DFT results

r2SCAN gives an H atom (neighbours In at 1.80 Å (which has 4 O), Zn at 1.95 Å (4 O); nearest O at 2.60 and 2.67 Å) at an O vacancy holding one H (charge +1; as H on metal; the missing O was bonded to 1 In, 1 Ga and 1 Zn; nearest metals In at 1.8 Å, Zn at 2.5 Å, Ga at 2.6 Å, In at 3.2 Å and Zn at 3.4 Å) in amorphous In-Ga-Zn oxide (In:Ga:Zn = 1:1:4) (remark: such values missed their lab check, which had only other elements; a learned potential made the glass) a quadrupole coupling C_Q of ²H of 0.048 MHz and a field-gradient asymmetry η of 0.31.
DD-r2SCAN predicts that Ga on Hf's site in HfZrO4 in Pc (net spin 1 μB at charge 0 and 0 μB at charge -1) (remark: the same atoms are lower as another defect) has a mass-weighted displacement ΔQ between the charge states (0/-1) of 3.30 amu^½ Å and a largest displacement of an atom between the charge states (0/-1) of 0.22 Å.
r2SCAN+rVV10//PBE0-D3(BJ) gives the gas-phase reaction Mo(CO)6 → Mo(CO)5 + CO (remark: the same calculation in ωB97M-V missed its lab check) a reaction enthalpy at 298 K of 172.0 kJ/mol.
r2SCAN+rVV10 gives MoO2Cl2 adsorbed on a full inhibitor layer of iodoethane (bound by EtI + H* → C2H5* + HI; 4.5 per nm²), less one molecule per cell, on amorphous Al2O3 with 7.2 OH per nm² (1.11 nm² cell) (remark: one patch of a glass that a learned potential made; the slab has a lower form) a shortest distance from the molecule's O to the surface's H of 1.92 Å, a shortest distance from the molecule's Mo to the surface's O of 2.25 Å, a height of the precursor's Mo above the undisturbed layer's top heavy atom of -0.5 Å and a net Bader charge of the adsorbed molecule of -0.19 e.